a regular Ge-Ge bond with 2 added F atoms near the nitrided GeO2/Ge(001) interface (1.1 Å into the Ge from interface 2) was studied in r2SCAN (remark: one site in one model; one charge is only metastable; includes a wider rearrangement of the stack; the same calculation in HSE06 missed its lab check), where its Et − Ev (+2/+1), Ge equals 0.29 eV, its Et − Ev (+2/0), Ge equals -0.41 eV, its Et − Ev (+1/0), Ge equals -1.12 eV and its Et − Ev (0/-2), Ge equals 0.70 eV.